DFT results

* glassy La2O3, reaction La-O + NH3 → La-NH2 + H-O of one molecule with one La-O bond, at one 2.36 Å bond picked as typical, with the attacked La bonded to 6 O, and the leaving O to 4 La at angles of 100°, 120° and 133° to the bond, with the molecule beside it, before it reacts: r²SCAN+rVV10 (remark: a learned potential made the glass; other bonds change too) interatomic distance from the attacked La center to the leaving-group O 2.38 Å, La–N_mol distance at the attacked La 4.07 Å, distance of the transferred hydrogen atom from the molecule's nitrogen atom 1.02 Å, r(leaving O···transferred H) 2.50 Å